Simulation summary

Al2RuW (space group Cmcm) was studied in PBEsol+DMFT, where its largest lasting magnetic moment of any d shell in the paramagnetic regime equals 0.091 μB, its max. d-shell μ_inst equals 1.466 μB and its QP mass enhancement equals 1.063.
WNbSiP (space group Imm2) was studied in PBEsol+DMFT, where its largest lasting magnetic moment of any d shell in the paramagnetic regime equals 0.051 μB, its max. d-shell μ_inst equals 1.716 μB and its QP mass enhancement equals 1.036.
Within PBEsol+DMFT, V4MoZr (space group F-43m) is found to have a largest lasting magnetic moment of any d shell in the paramagnetic regime of 0.230 μB, a max. d-shell μ_inst of 1.885 μB and a QP mass enhancement of 1.209.
HfNbCSn (space group P63mc) was studied in PBEsol+DMFT, where its largest lasting magnetic moment of any d shell in the paramagnetic regime equals 0.115 μB, its max. d-shell μ_inst equals 1.709 μB and its QP mass enhancement equals 1.074.
Within PBEsol+DMFT, Ir6Co2Fe (space group P-31m) (remark: not the ground state) is found to have a largest lasting magnetic moment of any d shell in the paramagnetic regime of 2.013 μB and a max. d-shell μ_inst of 2.502 μB.
NiPt5Cu4Ga2 (space group C2/m) was studied in PBEsol+DMFT, where its largest lasting magnetic moment of any d shell in the paramagnetic regime equals 0.180 μB, its max. d-shell μ_inst equals 0.997 μB and its QP mass enhancement equals 1.178.
HfCoZn (space group Cmcm) was studied in PBEsol+DMFT, where its largest lasting magnetic moment of any d shell in the paramagnetic regime equals 0.085 μB, its max. d-shell μ_inst equals 1.396 μB and its QP mass enhancement equals 1.163.
L12 Pt3Cr ((110) in-plane biaxial strain of +1.5%) was studied in PBEsol+DMFT, where its largest lasting magnetic moment of any d shell in the paramagnetic regime equals 3.619 μB and its max. d-shell μ_inst equals 3.842 μB.
PdZr2Sb3 (space group P-4m2) was studied in PBEsol+DMFT, where its largest lasting magnetic moment of any d shell in the paramagnetic regime equals 0.018 μB, its max. d-shell μ_inst equals 0.752 μB and its QP mass enhancement equals 1.007.
nickel diantimonide (NiSb2) (space group Pnnm) was studied in PBEsol+DMFT, where its largest lasting magnetic moment of any d shell in the paramagnetic regime equals 0.046 μB, its max. d-shell μ_inst equals 0.979 μB and its QP mass enhancement equals 1.107.
MgTiPt6 (space group P4/mmm) was studied in PBEsol+DMFT, where its largest lasting magnetic moment of any d shell in the paramagnetic regime equals 0.000 μB, its max. d-shell μ_inst equals 1.560 μB and its QP mass enhancement equals 1.007.
Within PBEsol+DMFT, HfFeIrIn (space group F-43m) is found to have a largest lasting magnetic moment of any d shell in the paramagnetic regime of 0.439 μB, a max. d-shell μ_inst of 1.776 μB and a QP mass enhancement of 1.706.
CoMn2Ge (space group F-43m) (+1.5% shear, axes [110] and [001]) was studied in PBEsol+DMFT, where its largest lasting magnetic moment of any d shell in the paramagnetic regime equals 3.320 μB and its max. d-shell μ_inst equals 3.524 μB.
Ta2WTiC4 (space group Cmmm) was studied in PBEsol+DMFT, where its largest lasting magnetic moment of any d shell in the paramagnetic regime equals 0.056 μB, its max. d-shell μ_inst equals 1.506 μB and its QP mass enhancement equals 1.019.
Within PBEsol+DMFT, Ni2AlCo3 (space group P3m1) is found to have a largest lasting magnetic moment of any d shell in the paramagnetic regime of 0.934 μB, a max. d-shell μ_inst of 1.664 μB and a QP mass enhancement of 2.179.
Nb2GaC MAX phase (space group P63/mmc) was studied in PBEsol+DMFT, where its largest lasting magnetic moment of any d shell in the paramagnetic regime equals 0.067 μB, its max. d-shell μ_inst equals 1.695 μB and its QP mass enhancement equals 1.079.
Within PBEsol+DMFT, Al4Cr5Si (space group P4/mmm) is found to have a largest lasting magnetic moment of any d shell in the paramagnetic regime of 2.753 μB and a max. d-shell μ_inst of 3.162 μB.
Within PBEsol+DMFT, TiW3 (space group Cmcm) is found to have a largest lasting magnetic moment of any d shell in the paramagnetic regime of 0.092 μB, a max. d-shell μ_inst of 1.588 μB and a QP mass enhancement of 1.041.
Ca2PtNiGe2 (space group P-4m2) was studied in PBEsol+DMFT, where its largest lasting magnetic moment of any d shell in the paramagnetic regime equals 0.157 μB, its max. d-shell μ_inst equals 0.987 μB and its QP mass enhancement equals 1.172.
Within PBEsol+DMFT, La2CaNi2 (space group Cmmm) is found to have a largest lasting magnetic moment of any d shell in the paramagnetic regime of 0.032 μB, a max. d-shell μ_inst of 1.000 μB and a QP mass enhancement of 1.081.
γ-TiCu (space group P4/nmm) (-1.5% biaxial strain in the (110) plane) was studied in PBEsol+DMFT, where its largest lasting magnetic moment of any d shell in the paramagnetic regime equals 0.108 μB, its max. d-shell μ_inst equals 1.665 μB and its QP mass enhancement equals 1.134.
Within PBEsol+DMFT, RuIn2 (space group P4/mmm) is found to have a largest lasting magnetic moment of any d shell in the paramagnetic regime of 0.089 μB, a max. d-shell μ_inst of 1.452 μB and a QP mass enhancement of 1.136.
SnV4B2Se (space group P-6m2) (in the V4SnC2Se lattice) was studied in PBEsol+DMFT, where its largest lasting magnetic moment of any d shell in the paramagnetic regime equals 0.175 μB, its max. d-shell μ_inst equals 1.834 μB and its QP mass enhancement equals 1.258.
Within PBEsol+DMFT, Pd2Pt (space group P-3m1) is found to have a largest lasting magnetic moment of any d shell in the paramagnetic regime of 0.100 μB, a max. d-shell μ_inst of 0.725 μB and a QP mass enhancement of 1.121.